Compound; System; Theory; Remark; Electric field in the film perpendicular to the interfaces (positive in the polarisation direction) [MV/cm]
shorted FeCAP made of (001)-oriented Pca21 ZrO2 and W(110) electrodes; 8 cation planes thick, bcc W strained to fit the film, abrupt single-domain model, polarization counted from cubic fluorite, with 1/2 H added for each outermost cation at its top interface, polarized away from the top interface; r2SCAN+rVV10; not checked against measurements; 2.1
shorted FeCAP made of (001)-oriented Pca21 Hf0.5Zr0.5O2 and W(110) electrodes; thickness: 8 cation planes, alloy: ordered, electrodes: bcc W strained to the film, model: abrupt, single-domain, P reference: cubic fluorite, top interface: 100% Y on the outermost cation sites and 1/2 O removed per site, P direction: bottom to top; PBEsol on r2SCAN+rVV10 geometries; not checked against measurements; -1.7
a shorted capacitor of wurtzite Al0.67Sc0.33N (0001) between W(110) electrodes; 10 cation planes thick, ordered alloy with zigzag chains of the rarer cation, bcc W strained to fit the film, abrupt single-domain model; TASK on r2SCAN+rVV10 geometries; not checked against measurements; 2.5